r2SCAN+rVV10 gives one Si atom on free-standing monolayer h-BN with a six-atom hole (one ring) whose 6 rim atoms each carry one H (where it lands) a net magnetic moment of 0.00 μB.
DFT-HSE06 gives the C_Ga centre near the interface of Al2O3-capped GaN(0001) (1.3 Å deep in GaN, interface 1, Ga-face (0001) GaN/Al2O3) (remark: one site in one model; shallow levels aren't counted) a most stable defect charge state with the Fermi energy at the valence-band maximum of GaN of 1 e and a q(E_F = E_CBM), GaN of 0.00 e.
HSE06 on r2SCAN geometries predicts that an O atom (bonded to 2 Ga and 1 Zn; 3.60 Å from the defect) at an O vacancy (charge +2; the missing O was bonded to 2 Ga and 1 Zn; nearest metals Zn at 2.2 Å, Ga at 2.9 Å, Ga at 3.4 Å, Ga at 3.4 Å and Zn at 3.4 Å) in amorphous Ga-Zn oxide (Ga:Zn = 2:1) (remark: such values missed their lab check; a learned potential made the glass; includes a lasting rearrangement of the glass) has a C_Q(¹⁷O) of -4.99 MHz.
B3LYP-D4/C-PCM gives SiF3-N(CH3)2 + H2O + H3PO4 in water, first intermediate of Si-N bond hydrolysis (cluster model of SiCN) (3 further explicit waters, etchant at 1 mol/L, associative path; at this point: adduct) an internuclear distance of the scissile Si–N bond to the leaving group of 1.941 Å, a new Si–O bond length of 1.657 Å and a ∠(new ligand–central atom–leaving group) of 87 degrees.
HSE06-D3(BJ)//r2SCAN+rVV10 gives the reaction GaCl(g) + H* → GaHCl* (insertion in a surface bond) at a surface N atom on AlN(000-1) covered with H (3/4 of top-layer atoms capped by H, 1.00 nm² supercell) (remark: its k-points omit Γ, so the gap may be too wide) a calculated thin-slab band gap including surface states before the reaction of 4.05 eV, a vacuum-referenced highest occupied level of the unreacted slab of -4.80 eV, an E_LUMO of the slab vs. vacuum (before the step) of -0.75 eV, a calculated thin-slab E_g at the TS including surface states of 3.43 eV and a calculated band gap of the thin slab with adsorbed products (surface states included) of 4.67 eV.
ωB97M-V//r2SCAN+rVV10 gives the reaction O-SiHCl2* + OH → O-SiHCl(OH)* + Cl (ligand's substitution by a radical; following O-H* + SiHCl3 → O-SiHCl2* + HCl; the grafted Si is bonded to one O of the surface) on SiO2(101) surface (α-cristobalite) bearing 4.9 OH/nm² as single silanols (A = 1.63 nm² per surface cell) (remark: not checked against measurements) a ΔE_rxn from the separated reactants to the separated products of -1.15 eV, a pre-desorption reaction energy, from separated reactants to adsorbed products of -1.05 eV and an E_des (product) of -0.10 eV.
DFT-r2SCAN predicts that Nb on Zr's site next to a vacancy of O in monoclinic ZrO2 [P21/c] (charge +1, on the O site with 3 Zr at 2.05 to 2.16 Å, atom: Nb with 6 O at 1.90 to 2.31 Å, part of the defect) (remark: the vacancy's electrons may be shared out unevenly) has a ground-state Bader charge of Nb of 2.18 e.
finite-field PBEsol predicts that those unreacted Si-H bonds that were held in place (8 per cell) around the step SiH3Cl(g) → SiH3* + Cl* (at two bonded surface atoms (bare Si and bare Si)) on otherwise H-saturated Si(110) surface (in-plane cell area of 1.3 nm²) (remark: not checked against measurements; the product may have lower forms; each bond is taken as a local mode) has a combined infrared band strength of their stretches following the step, for polarisation normal to the surface of 42 km/mol.
rev-vdW-DF2//r2SCAN+rVV10 gives the reaction SiH2Cl2(g) + Cl* → H* + SiHCl3(g) (exchange with a surface group; the two bonds swap partners) at a surface Sn atom next to Ge on Ge(001) surface with a 2×1 surface unit cell and Cl termination (A = 2.56 nm² per surface cell) (remark: not checked against measurements) an adsorption energy of the reactant before it reacts (negative values mean binding) of -0.23 eV, a ΔE_rxn from the separated reactants to the separated products of -0.11 eV, a pre-desorption reaction energy, from separated reactants to adsorbed products of -0.40 eV and an E_des (product) of 0.29 eV.
r2SCAN with HSE06 band edges gives C_O in Al2MgO4 spinel [Fd-3m, no. 227] (optimal growth conditions for doping, C at 0 eV and O at -5.36 eV on a chemical-potential scale where the pure elements are 0) (remark: an unsure finite-size correction; not checked against measurements) a defect formation energy of the +6 charge state for E_F at the valence band edge of -7.33 eV and a defect formation energy of the +5 charge state for E_F at the valence band edge of -5.46 eV.
r2SCAN+rVV10 gives a neutral N atom on Ge's site in Ge(001) surface with a 2×1 surface unit cell and H termination (A = 1.28 nm² per surface cell) (remark: this method missed its lab check; may include the trapping of the dopant's carrier) a segregation energy from the ninth to the top atomic layer, negative if favourable of -1.48 eV, a layer-9-to-layer-3 segregation energy, beneath-dimer-row position, negative values favour segregation of -0.59 eV, a segregation energy from layer 9 to layer 4 (beneath a dimer row), negative if favorable of -0.33 eV, a segregation energy from layer 9 to layer 6, negative if favorable of -0.03 eV and an E_seg (layer 9 → layer 1), with that site's H released as ½ H2(g), negative if favorable of -1.20 eV.
HSE06//r2SCAN+rVV10 predicts that the removal of one surface atom as ZnCl2(g) on InGaZnO4 (amorphous, initially bare) after 2-for-1 substitution of Cl for O at 7.7 O sites per square nanometer (surface area of 1.16 nm² per cell) (remark: not checked against measurements; a rebuilt layer, which a real surface needn't reach; an upper bound; one patch of a glass that a learned potential made) has a lowest-energy removal cost among the sites examined, any ligands taken off the surface of 1.36 eV.
DD-r2SCAN gives Sr_Ga in β-Ga2O3 [C2/m, no. 12] (on Ga bonded to 6 O at 2.00 Å on average, magnetization 2 μB per cell at charge +1 and 1 μB per cell at charge 0, not the lowest-energy form at charge 0) (remark: the same atoms are lower as another defect; the host also self-traps holes; such values missed their lab check) a vertical emission energy for radiative hole capture at charge state 0 of 0.15 eV and a vertical hole photoionization energy of the defect in charge state +1 of 2.75 eV.
rev-vdW-DF2 predicts that the reaction AlH(CH3)2* → Al(CH3)2* + H* on Al/Ni-terminated NiAl(110) precovered with 5.3 CH3 per nm² (0.94 nm² cell) has a length of the breaking Al-H bond in the transition state of 3.03 Å, a magnitude of the imaginary vibrational wavenumber at the saddle point, slab kept rigid of 290 cm⁻¹, a transition-state net Bader charge of the adsorbate of 0.00 e and a zero-point energy correction to the forward activation energy of -0.04 eV.
LDA on PBEsol geometries gives randomly placed Mg atoms on Al sites in Al [Fm-3m] (25.0 per 100 lattice sites) a Fermi-level DOS per atom of 0.41 states/(eV atom).
HSE06 on r2SCAN geometries predicts that rutile GeO2 (P42/mnm) with W on 6.25% of the Ge sites (2.2×10²¹ cm⁻³) (periodic array of neutral dopants, at the undoped r2SCAN lattice, site symmetry mmm, no spin-orbit coupling) (remark: not checked against measurements; another form is close in energy, and other methods may prefer it) has a VBM shift upon doping, with host-core alignment of -0.025 eV, a Bloch spectral weight of the VB edge of 99 %, a W contribution to the valence band maximum of 0.1 %, a spin splitting at the top of the valence band (E_minority − E_majority) of 0.022 eV, a host-core-aligned shift of the conduction band minimum (CBM) with doping of 0.260 eV and a conduction-band-edge spectral weight after doping of 92 %.